First-principles data

crystal & symmetry & system & experiment & theory & remark & result \\
\hline
YTaN$_{2}$O & Pmc2$_{1}$ & - & - & HSE06 & doubtful & effective mass of electrons 1.02 m0 \\
L21 Co$_{2}$FeAl & - & point defect Ti$_{\mathrm{Al}}$, 1/8 substitution & - & r2SCAN & doubtful & substitution energy 0.13 eV \\
Co2TeO3Cl2 & P21/m & sheet, 1 layer & - & r²SCAN+rVV10 & - & EA 5.86 eV \\
BaAu$_{2}$Sn(10$\bar{1}$0) surface & R$\bar{3}$m & d$_{slab}$ = 8.2 Å & - & rMS-RPBEl & doubtful: it includes the strain energy of another functional's geometry & E$_{surf}$ 0.52 J/m2 \\
KAgF$_{5}$ & C2/m & - & - & mBEEF & - & density of electronic states g(E) within roughly 0.2 eV on either side of the Fermi level 0.073 states/eV per atom \\
Sr$_{2}$ScO$_{3}$Cl(100) surface & P4/nmm & d$_{slab}$ = 10.2 Å & - & PBEsol & - & E$_{vac}$ − E$_{VBM}$ 4.43 eV \\
Ag$_{2}$SiTe$_{3}$(010) surface & Imm2 & d$_{slab}$ = 12.9 Å & - & PBEsol & - & E$_{surf}$ 0.21 J/m2 \\
bismuth oxyselenide(100) surface & C2/c & d$_{slab}$ = 16.5 Å & - & BEEF-vdW & - & EA 3.13 eV \\
Mg$_{3}$CdZn$_{4}$O$_{8}$ & P3m1 & neutral point defect V$_{\mathrm{Zn}}$ (site 1 of 4), 48-atom host supercell & - & TASK & doubtful: the moment doesn't fit the electron count, so bands are partly filled on this k-mesh & M$_{tot}$ per cell 1.863 Bohr magnetons; maximum site-projected spin moment 0.338 Bohr magnetons \\
In$_{2}$GaP$_{2}$Sb(100) surface & I$\bar{4}$m2 & d$_{slab}$ = 8.4 Å & - & SCAN+rVV10 & - & computed VBM–CBM gap 0.60 eV \\
La2Pd2PAsO2 & P4mm & Si substituting for As, 1 in 4 & - & PBEsol+DMFT & - & long-time d-shell moment in the paramagnet (maximum over sites) 0.022 Bohr magnetons; max. instantaneous d moment 0.806 Bohr magnetons \\
Y$_{3}$IrNi$_{2}$Al$_{3}$(10$\bar{1}$0) surface & P$\bar{6}$2m & d$_{slab}$ = 18.1 Å & - & r²SCAN+rVV10 & - & E$_{surf}$ 1.76 J/m2 \\
NbAu$_{4}$Ag & P4/mmm & neutral point defect V$_{\mathrm{Au}}$ (next to 8 Au and 4 Nb), 24-atom host supercell, chemical potentials taken from the elemental phases & - & PBEsol & - & formation enthalpy 1.78 eV \\
MgSn$_{2}$O$_{5}$ & Cmc2$_{1}$ & neutral point defect V$_{\mathrm{Sn}}$ (site 2 of 2), 32-atom host supercell, chemical potentials taken from the elemental phases & - & SevenNet-0 (machine-learned potential) & - & formation enthalpy 7.41 eV \\
Pd$_{6}$AuSb$_{2}$(010) surface & C2/m & d$_{slab}$ = 4.1 Å & - & r2SCAN & - & avg. NN distance r$_{NN}$ 2.687 angstrom; vertical distance between the film's topmost and bottommost nuclei 2.424 angstrom; separation of the closest pair of atoms 2.637 angstrom \\
Cs$_{2}$TeCl$_{4}$Br$_{2}$(100) surface & I4/mmm & d$_{slab}$ = 11.3 Å & - & PBEsol & - & E$_{surf}$ 0.08 J/m2 \\
TaW$_{2}$ & P2$_{1}$/m & - & - & PBEsol & - & average volume per atom 16.2 Å3/atom \\
Pt$_{3}$CuAl$_{6}$ & P3m1 & neutral point defect B$_{\mathrm{i}}$, 40-atom host supercell, chemical potentials taken from the elemental phases & - & HSE06 & doubtful: it includes the strain energy of another functional's geometry & formation enthalpy 2.58 eV \\
AgCu$_{5}$(010) surface & Cmmm & d$_{slab}$ = 16.4 Å & - & BEEF-vdW & doubtful & density of electronic states g(E) within roughly 0.2 eV on either side of the Fermi level 0.374 states/eV per atom \\
Y$_{2}$NiZn$_{7}$ & P$\bar{4}$m2 & neutral point defect Ni$_{\mathrm{Zn}}$ (site 1 of 5), 30-atom host supercell & - & optB86b-vdW & - & density of electronic states g(E) within roughly 0.4 eV on either side of the Fermi level 0.608 states/eV per atom \\
TaCr$_{2}$ & Fd$\bar{3}$m & point defect Pb$_{\mathrm{Cr}}$, 1/16 substitution & - & PBEsol & - & substitution energy 2.33 eV \\
Zr$_{3}$O & P6$_{3}$22 & point defect Se$_{\mathrm{O}}$, 1/6 substitution & - & r2SCAN & - & a 5.711 angstrom; lattice constant c 5.342 angstrom; average bond length at the dopant site (6 nearest neighbors) 2.569 angstrom; relative change in volume per atom 4.990 % \\
Ba$_{2}$Pt$_{6}$SiAs(11$\bar{2}$0) surface & R$\bar{3}$m & d$_{slab}$ = 10.0 Å & - & HISS & - & density of electronic states g(E) within roughly 0.2 eV on either side of the Fermi level 0.236 states/eV per atom \\
L12 Ag$_{3}$In & - & point defect Sr$_{\mathrm{Ag}}$, 1/24 substitution & - & PBEsol & doubtful & substitution energy 0.29 eV \\
Ca$_{2}$Mn$_{2}$O$_{2}$SSe & P1 & - & - & LDA & - & maximum site-projected spin moment 4.484 Bohr magnetons \\
SnTeS$_{4}$ & Pmn2$_{1}$ & point defect In$_{\mathrm{Te}}$, 1/4 substitution & - & HSE06+D3(BJ) & doubtful: it includes the strain energy of another functional's geometry & substitution energy -1.75 eV \\
Ca$_{2}$Rh$_{3}$Pt & R$\bar{3}$m & point defect Sr$_{\mathrm{Ca}}$, 1/8 substitution & - & optB88-vdW & doubtful: it includes the strain energy of another functional's geometry & substitution energy 0.49 eV \\
ordered Si$_{0.5}$Ge$_{0.5}$ & R3 & point defect As$_{\mathrm{Ge}}$ (next to 2 Ge and 2 Si), 1/16 substitution & - & r2SCAN & - & substitution energy 0.17 eV \\
Zr$_{6}$CuTe$_{2}$ & P31m & point defect Se$_{\mathrm{Te}}$, 1/12 substitution & - & r²SCAN+SOC & doubtful: it includes the strain energy of another functional's geometry & substitution energy -0.51 eV \\
dichromium boride(010) surface & Fddd & d$_{slab}$ = 5.5 Å & Cr2B (Fddd): work function = 2.46 eV (extrapolated to 0 K from linear high-temperature dependence) & PBEsol & - & E$_{vac}$ − E$_{F}$ 4.13 eV \\
Ge6SSeTe4 & P3m1 & Cl substituting for S, 1 in 4 & - & LDA & doubtful: it includes the strain energy of another functional's geometry & substitution energy 0.06 eV \\
TiTaW$_{2}$ & P$\bar{3}$m1 & neutral point defect Ti$_{\mathrm{W}}$ (next to 4 Ta, 3 Ti and 1 W), 36-atom host supercell, chemical potentials taken from the elemental phases & - & HSE06 & doubtful: it includes the strain energy of another functional's geometry & formation enthalpy 0.18 eV \\